Calculated properties

Within r2SCAN, ScZr5 (space group P-62m) is found to have a CIELAB lightness of 83, an a* coordinate in CIELAB color space of -1, a colour coordinate b* of 1 and a CIELAB chroma C* of 2.